Computed values

| Formula | Space group | Case | Theory | Result |
|---|---|---|---|---|
| AuLiMgSn | F-43m, #216 | - | r²SCAN | density of states within about 0.2 eV of the Fermi level 0.141 states/eV per atom |
| SnPtS2Te2 | P2/m | -0.75% biaxial strain in the (001) plane | PBEsol | lattice constant b 3.874 Å; lattice constant c 6.659 Å; density 7.341 g/cm³; mean distance to the nearest neighbour 2.532 Å; shortest distance from S to its first shell of neighbours 2.394 Å; longest distance from S to its first shell of neighbours 2.651 Å |